First-principles data

## Ti5Co6Cu(0 0 1) (Immm), thickness t = 12.1 Å
HSE06 hybrid DFT results
electronic DOS in a window of about ±0.2 eV centered on the Fermi energy: 0.501 states/eV per atom

## YTi2Ga2 (I4/mmm)
DFT (PBEsol) results
net magnetization: 0.26 μB/atom

## Al8P5Sb3 (Amm2), neutral P self-interstitial (P_i), 32-atom supercell, referenced to the pure elements
DFT (PBEsol) results
remark: doubtful
formation energy E_f: 2.23 eV

## CaGa4(0 1 0) (C2/m), thickness t = 12.1 Å
HSE06 hybrid DFT results
electronic DOS in a window of about ±0.2 eV centered on the Fermi energy: 0.251 states/eV per atom